{"compound": "skutterudite iridium triantimonide", "system": "under uniaxial strain of +1.6% in the [111] direction, other dimensions fixed", "method": "MACE-MPA-0+D3(BJ) (machine-learned potential)", "energy relative to the unstrained cell [meV/atom]": 4.037, "uniaxial stress, positive in tension [GPa]": 3.161}
{"compound": "hexagonal BaAgAs", "space_group": "P63/mmc", "system": "under uniaxial strain of +1.5% in the [0001] direction, other dimensions fixed", "method": "GGA-PBE", "energy relative to the unstrained cell [meV/atom]": 1.112, "uniaxial stress, positive in tension [GPa]": 0.931}
{"compound": "YZrCl2", "system": "sheet", "method": "GGA-PBE", "remark": "without LO-TO splitting", "highest zone-center phonon [cm⁻¹]": 290}
{"compound": "orthorhombic sodium niobate", "space_group": "Amm2", "system": "uniaxial [010] strain of -2%", "method": "GGA-PBEsol", "longest distance from Nb to its first shell of neighbours [Å]": 2.096, "mean transverse strain [%]": 0.593}
{"compound": "Bi3SbSe6", "system": "freestanding sheet", "method": "PBEsol+D3(BJ)", "ionization energy [eV]": 5.64}
{"compound": "hexagonal K6ZnSe4", "space_group": "P63mc", "system": "+1.5% biaxial strain parallel to (0001)", "method": "r²SCAN", "calculated band gap [eV]": 2.02}
{"compound": "trigonal ordered Cd0.5Hg0.5Se0.5Te0.5", "space_group": "P3m1", "method": "HSE", "calculated smallest direct gap [eV]": 0.232}
{"compound": "orthorhombic HYO2", "space_group": "Pmn21", "method": "GGA-PBE", "shear modulus (Hill average) [GPa]": 55.23, "Young's modulus (Hill average) [GPa]": 139.8, "Poisson's ratio (Hill average)": 0.266, "longitudinal speed of sound in a polycrystal [km/s]": 6.345, "transverse speed of sound in a polycrystal [km/s]": 3.585}